DFT results

revPBE+D3 gives Mn3O4 in I41/amd (remark: D3 may have made this false; in its own antiferromagnetic order) a net magnetization of 0.00 μ_B/atom. Measurements on Mn3O4 (I41/amd) find a saturation moment per atom of 0.264 μB (body-centred tetragonal, 0 K).

DFT-PBEsol gives scheelite lithium gadolinium fluoride (remark: in its own antiferromagnetic order) a net magnetization of 0.00 μ_B/atom.

LAK gives MoPt2-type VPt2 (remark: in its own antiferromagnetic order) a net magnetization of 0.00 μ_B/atom.

r2SCAN+D4 gives CeIn3 in Pm-3m, no. 221 (remark: in its own antiferromagnetic order) a net magnetization of 0.00 μ_B/atom.